| Crystal | System | Theory | Remark | ΔBE(Zn 2p) relative to the Zn mean in the defect-free film [eV] |
|---|---|---|---|---|
| InGaZnO4 (amorphous, low density, 4.75 g/cm³) | Zn atom (neighbours O at 1.83, 1.90 and 2.06 Å; nearest metal In at 2.86 Å), defect-free, quenched sample 6 | r2SCAN ΔSCF | not checked against measurements; a learned potential made the glass | 0.51 |